Calculated properties

Formula	System	Functional	Remark	Result
gaseous Li(OAc)⁻	doublet, anion of: (acetato)lithium	ωB97X-D3(BJ)	more diffuse functions might bind the anion more	net Hirshfeld charge on the Li atom -0.34 e; Hirshfeld charge on the acetato ligand -0.66 e; net Hirshfeld spin population at the Li site 0.96; Hirshfeld spin population on the acetato ligand 0.03
gaseous Li(dmae)⁺	doublet, cation of: (2-dimethylaminoethoxo)lithium	ωB97X-D3(BJ)	-	net Hirshfeld charge on the Li atom 0.57 e; Hirshfeld charge on the 2-dimethylaminoethoxo ligand 0.42 e; net Hirshfeld spin population at the Li site 0.01; Hirshfeld spin population on the 2-dimethylaminoethoxo ligand 0.99
gaseous Li(OH)⁻	doublet, anion of: hydroxolithium	ωB97X-D3(BJ)	more diffuse functions might bind the anion more	net Hirshfeld charge on the Li atom -0.39 e; Hirshfeld partial charge of the OH fragment -0.61 e; net Hirshfeld spin population at the Li site 0.99; Hirshfeld spin population of the OH ligand 0.01
gaseous Li(OH)	name: hydroxolithium	ωB97X-D3(BJ)	-	net Hirshfeld charge on the Li atom 0.58 e; Hirshfeld partial charge of the OH fragment -0.58 e
gaseous Li(OH)⁺	doublet, cation of: hydroxolithium	ωB97X-D3(BJ)	-	net Hirshfeld charge on the Li atom 0.81 e; Hirshfeld partial charge of the OH fragment 0.18 e; net Hirshfeld spin population at the Li site 0.02; Hirshfeld spin population of the OH ligand 0.98